DFT results

Compound; Symmetry; Case; Method; Remark; Surface energy per unit area [J/m^2]
CaBAs; C2/m, No. 12; (010) face, 5.3 Å film; GGA-PBEsol; doubtful: the cells may differ in a second way, such as a distortion that only some of them made, so their differences needn't come from the stated change; 0.1